cubic MgMoFe₄ (F4̄3m), titanium atom occupying a molybdenum lattice site, sublattice concentration 1/4
functional: PBEsol+DMFT
max. long-lived d moment (PM state): 1.102 μB
largest unscreened (instantaneous) d-shell local moment: 2.072 μB

tetragonal RuCo₆Zn (P4/mmm)
functional: PBEsol+DMFT
max. long-lived d moment (PM state): 0.795 μB
largest unscreened (instantaneous) d-shell local moment: 1.561 μB
m*/m_band: 1.917